Q: What does DFT-HSE06 give for KRbLi2ZrTe4 in P2, no. 3 (remark: doubtful: it includes the strain energy of another functional's geometry)?
A: The alloy formation enthalpy from the C222 parent compounds Rb2Li2ZrTe4 and K2Li2ZrTe4 is 0.168 meV per atom.